Crystal & Symmetry & System & Functional & Result & lab value \\
\hline
TaHS2 & Cm & - & r2SCAN+D3 & density 6.74 g/cc; decomposition energy (negative if stable) 58 meV per atom & - \\
rhombohedral NaBiTi$_{2}$O$_{6}$ & R3 & - & r2SCAN & density 5.99 g/cc; decomposition energy (negative if stable) 12 meV per atom; cohesion energy 5.62 eV per atom & Na0.5Bi0.5TiO3 (alloy, rhombohedral perovskite, R3c): density = 6.01 g/cm³ (ceramic, X-ray density, powder XRD Rietveld) \\
tetragonal Ti$_{3}$P & I$\bar{4}$ & - & r2SCAN & density 4.72 g/cc; decomposition energy (negative if stable) 15 meV per atom; cohesion energy 5.27 eV per atom; DOS at the Fermi level 0.62 per eV per atom & Ti3P (P42/n): density = 4.624 g/cm³ (X-ray) \\
tetragonal MgB$_{3}$C & P4/mbm & spin polarization neglected & r2SCAN & density 2.55 g/cc; cohesion energy 5.56 eV per atom; DOS at the Fermi level 0.12 per eV per atom & - \\
Mn3Rh2Ir2 & I4/mmm & - & PBE & density 13.27 g/cc; decomposition energy (negative if stable) 31 meV per atom; cohesion energy 5.63 eV per atom; DOS at the Fermi level 0.70 per eV per atom & - \\
triclinic Na$_{3}$VNF$_{5}$ & P1 & - & r2SCAN+U & density 2.83 g/cc; decomposition energy (negative if stable) 69 meV per atom & - \\
orthorhombic KCu$_{2}$VSe$_{4}$ & Ama2 & - & r2SCAN+rVV10 & density 4.62 g/cc; decomposition energy (negative if stable) -3 meV per atom; cohesion energy 3.92 eV per atom & - \\
orthorhombic KCoF$_{4}$ & Pnma & - & r2SCAN+U & density 3.29 g/cc; decomposition energy (negative if stable) 8 meV per atom & - \\
cinnabar-type HgSe & - & - & r2SCAN+D4 & density 8.68 g/cc; decomposition energy (negative if stable) -157 meV per atom & HgSe (sphalerite, F-43m): density = 8.25 g/cm³ \\
triclinic Ag$_{6}$Al$_{2}$Si$_{2}$O$_{9}$ & P$\bar{1}$ & - & r2SCAN & density 5.52 g/cc; decomposition energy (negative if stable) 63 meV per atom; cohesion energy 4.96 eV per atom & - \\
tetragonal BaLa$_{2}$MnSe$_{5}$ & I4/mcm & - & r2SCAN+rVV10 & density 5.83 g/cc; decomposition energy (negative if stable) -5 meV per atom; cohesion energy 5.14 eV per atom & - \\
orthorhombic Bi$_{2}$I$_{3}$Cl$_{3}$ & Fdd2 & - & r2SCAN+rVV10 & density 4.98 g/cc; decomposition energy (negative if stable) 25 meV per atom; cohesion energy 2.52 eV per atom & - \\
cubic TaRuSn & F$\bar{4}$3m & - & r2SCAN & density 11.27 g/cc; cohesion energy 5.98 eV per atom; DOS at the Fermi level 1.697 per eV per atom & - \\
K2TlBiCl6 & P21/c & - & r2SCAN+rVV10 & density 3.77 g/cc; decomposition energy (negative if stable) 34 meV per atom; cohesion energy 3.14 eV per atom & - \\
monoclinic Ca$_{5}$Mn$_{4}$O$_{10}$ & C2 & - & r2SCAN+U & density 4.00 g/cc & - \\
hexagonal HfPt$_{3}$B$_{2}$ & P6/mmm & - & r2SCAN & density 16.12 g/cc; decomposition energy (negative if stable) 432 meV per atom; cohesion energy 6.30 eV per atom; DOS at the Fermi level 0.65 per eV per atom & - \\